First-principles data

Q: What does DD-RSH-CAM give for Ni_In in ordered In₀.₇₅Al₀.₂₅As (P4̄3m) (an ordered alloy) (remark: this charge state isn't settled)?
A: The distance between Ni and its nearest neighbor As in the -1 charge state is 2.48 Å and the Ni dopant offset from the lattice site at q = -1 is 0.12 Å.